When monoclinic rubidium potassium chromium chloride (Rb3K3CrCl8) [C2/m, no. 12] is calculated with r2SCAN+U+rVV10, the N_v at room temperature is 7.4e+20 cm^-3, the valence-band separation E_v1 − E_v2 within the VBM spin channel is 0.87 eV and the energy distance to the opposite-spin VBM is 2.24 eV.

We ran r2SCAN+U on triclinic thallium mercury uranium iodide (Tl2HgUI6) [P1, no. 1] and found that its N_v at room temperature is 2.3e+20 cm^-3, its valence-band separation E_v1 − E_v2 within the VBM spin channel is 0.02 eV and its energy distance to the opposite-spin VBM is 0.09 eV.

When orthorhombic calcium chromium oxide (Ca2CrO4) [Pna21, no. 33] is calculated with r2SCAN+U, the N_v at room temperature is 6.6e+20 cm^-3, the valence-band separation E_v1 − E_v2 within the VBM spin channel is 0.00 eV and the energy distance to the opposite-spin VBM is 0.26 eV.

We ran r2SCAN+U on V2(PO4)3 [P21/c] and found that its N_v at room temperature is 1e+20 cm^-3, its valence-band separation E_v1 − E_v2 within the VBM spin channel is 0.00 eV and its energy distance to the opposite-spin VBM is 1.07 eV.

When triclinic gadolinium molybdenum oxide (Gd5Mo2O12) [P1, no. 1] is calculated with r2SCAN+U, the N_v at room temperature is 5.3e+20 cm^-3, the valence-band separation E_v1 − E_v2 within the VBM spin channel is 0.68 eV and the energy distance to the opposite-spin VBM is 0.65 eV.

We ran DFT-r2SCAN on orthorhombic CmClF2 [Cmcm, no. 63] and found that its N_v at room temperature is 2.7e+20 cm^-3, its valence-band separation E_v1 − E_v2 within the VBM spin channel is 0.03 eV and its energy distance to the opposite-spin VBM is 0.25 eV.

We ran r2SCAN+rVV10 on C20H34N2NiO4P2S4 [P-1] and found that its N_v at room temperature is 2.7e+20 cm^-3, its valence-band separation E_v1 − E_v2 within the VBM spin channel is 0.36 eV and its energy distance to the opposite-spin VBM is 0.66 eV.

We ran r2SCAN+U on orthorhombic barium nickel fluoride (Ba2NiF6) [Cmce, no. 64] and found that its N_v at room temperature is 1.4e+21 cm^-3, its valence-band separation E_v1 − E_v2 within the VBM spin channel is 0.00 eV and its energy distance to the opposite-spin VBM is 0.33 eV.

When rhombohedral AcCr3(BO3)4 [R32, no. 155] is calculated with r2SCAN+U, the N_v at room temperature is 3.9e+20 cm^-3, the valence-band separation E_v1 − E_v2 within the VBM spin channel is 0.03 eV and the energy distance to the opposite-spin VBM is 0.20 eV.

We ran DFT-r2SCAN on orthorhombic NpH3 (neptunium trihydride) [Cmc21, no. 36] and found that its N_v at room temperature is 1.7e+21 cm^-3, its valence-band separation E_v1 − E_v2 within the VBM spin channel is 0.00 eV and its energy distance to the opposite-spin VBM is 0.05 eV.

We ran r2SCAN+rVV10 on trigonal magnesium indium neptunium chloride (MgInNpCl6) [P-31c, no. 163] and found that its N_v at room temperature is 1.5e+21 cm^-3, its valence-band separation E_v1 − E_v2 within the VBM spin channel is 0.00 eV and its energy distance to the opposite-spin VBM is 0.91 eV.

We ran r2SCAN+U on MnGaTeO6 [C2/c] and found that its N_v at room temperature is 4.2e+19 cm^-3, its valence-band separation E_v1 − E_v2 within the VBM spin channel is 0.21 eV and its energy distance to the opposite-spin VBM is 0.36 eV.

When triclinic C26H28Cl2CuN4O8 [P-1, no. 2] is calculated with r2SCAN+rVV10, the N_v at room temperature is 5e+20 cm^-3, the valence-band separation E_v1 − E_v2 within the VBM spin channel is 0.66 eV and the energy distance to the opposite-spin VBM is 0.65 eV.

When monoclinic FeC6O4Cl2·3H2O [C2/c, no. 15] is calculated with r2SCAN+U+rVV10, the N_v at room temperature is 5.1e+20 cm^-3, the valence-band separation E_v1 − E_v2 within the VBM spin channel is 0.00 eV and the energy distance to the opposite-spin VBM is 0.61 eV.

When MgFe2SbO6 [P1] is calculated with r2SCAN+U, the N_v at room temperature is 1.1e+21 cm^-3, the valence-band separation E_v1 − E_v2 within the VBM spin channel is 1.80 eV and the energy distance to the opposite-spin VBM is 1.08 eV.

When K3Ac3NpO8 [R-3m] is calculated with DFT-r2SCAN, the N_v at room temperature is 1.6e+21 cm^-3, the valence-band separation E_v1 − E_v2 within the VBM spin channel is 0.00 eV and the energy distance to the opposite-spin VBM is 2.32 eV.

When monoclinic lithium calcium plutonium sulfide (LiCa2PuS4) [P2/m, no. 10] is calculated with DFT-r2SCAN, the N_v at room temperature is 2.6e+19 cm^-3, the valence-band separation E_v1 − E_v2 within the VBM spin channel is 0.14 eV and the energy distance to the opposite-spin VBM is 1.29 eV.

When triclinic NiNb2O6 (nickel niobate) [P1, no. 1] is calculated with r2SCAN+U, the N_v at room temperature is 1.9e+20 cm^-3, the valence-band separation E_v1 − E_v2 within the VBM spin channel is 0.39 eV and the energy distance to the opposite-spin VBM is 0.23 eV.

When triclinic C9H16ClCuNO8 [P-1, no. 2] is calculated with r2SCAN+rVV10, the N_v at room temperature is 4.4e+20 cm^-3, the valence-band separation E_v1 − E_v2 within the VBM spin channel is 0.31 eV and the energy distance to the opposite-spin VBM is 0.17 eV.

We ran r2SCAN+rVV10 on monoclinic ordered Cs1.5Li0.5PuS3 [C2/m, no. 12] and found that its N_v at room temperature is 2.2e+20 cm^-3, its valence-band separation E_v1 − E_v2 within the VBM spin channel is 0.03 eV and its energy distance to the opposite-spin VBM is 0.72 eV.

We ran r2SCAN+rVV10 on KNpTe2 [R-3m] and found that its N_v at room temperature is 9.8e+18 cm^-3, its valence-band separation E_v1 − E_v2 within the VBM spin channel is 0.10 eV and its energy distance to the opposite-spin VBM is 1.11 eV.

When tetragonal MnF4 (manganese tetrafluoride) [I41md, no. 109] is calculated with r2SCAN+U, the N_v at room temperature is 2.1e+20 cm^-3, the valence-band separation E_v1 − E_v2 within the VBM spin channel is 0.26 eV and the energy distance to the opposite-spin VBM is 0.65 eV.

When tetragonal strontium iron iridium oxide (Sr4Fe3IrO12) [P4/m, no. 83] is calculated with r2SCAN+U, the N_v at room temperature is 3e+19 cm^-3, the valence-band separation E_v1 − E_v2 within the VBM spin channel is 0.08 eV and the energy distance to the opposite-spin VBM is 0.22 eV.

We ran DFT-r2SCAN on monoclinic FrRb(O2)2 [C2/m, no. 12] and found that its N_v at room temperature is 2.8e+20 cm^-3, its valence-band separation E_v1 − E_v2 within the VBM spin channel is 0.12 eV and its energy distance to the opposite-spin VBM is 0.56 eV.

When monoclinic rubidium copper scandium chloride (RbCuScCl6) [C2, no. 5] is calculated with r2SCAN+rVV10, the N_v at room temperature is 1.3e+21 cm^-3, the valence-band separation E_v1 − E_v2 within the VBM spin channel is 0.26 eV and the energy distance to the opposite-spin VBM is 0.01 eV.

When monoclinic Li4CoSiO6 [C2, no. 5] is calculated with r2SCAN+U, the N_v at room temperature is 6.8e+19 cm^-3, the valence-band separation E_v1 − E_v2 within the VBM spin channel is 0.34 eV and the energy distance to the opposite-spin VBM is 0.13 eV.

We ran DFT-r2SCAN on tetragonal Sr2Cu3O4Br2 [I4/mmm, no. 139] and found that its N_v at room temperature is 7.2e+19 cm^-3, its valence-band separation E_v1 − E_v2 within the VBM spin channel is 0.94 eV and its energy distance to the opposite-spin VBM is 0.52 eV.

When triclinic C8H14CoO12 [P-1, no. 2] is calculated with r2SCAN+U+rVV10, the N_v at room temperature is 5.2e+20 cm^-3, the valence-band separation E_v1 − E_v2 within the VBM spin channel is 0.21 eV and the energy distance to the opposite-spin VBM is 0.37 eV.

When orthorhombic Rb3(O2)F2 [Immm, no. 71] is calculated with DFT-r2SCAN, the N_v at room temperature is 1.1e+21 cm^-3, the valence-band separation E_v1 − E_v2 within the VBM spin channel is 2.74 eV and the energy distance to the opposite-spin VBM is 0.46 eV.

We ran r2SCAN+rVV10 on monoclinic C6H4CuN6O4 [C2/m, no. 12] and found that its N_v at room temperature is 1e+21 cm^-3 and its valence-band separation E_v1 − E_v2 within the VBM spin channel is 0.43 eV.

When triclinic manganese titanium oxide (Mn3TiO6) [P1, no. 1] is calculated with r2SCAN+U, the N_v at room temperature is 1.7e+20 cm^-3, the valence-band separation E_v1 − E_v2 within the VBM spin channel is 0.03 eV and the energy distance to the opposite-spin VBM is 2.08 eV.

When PbIn2PaCl8 [P2/m] is calculated with r2SCAN+rVV10, the N_v at room temperature is 1.6e+21 cm^-3, the valence-band separation E_v1 − E_v2 within the VBM spin channel is 1.09 eV and the energy distance to the opposite-spin VBM is 1.07 eV.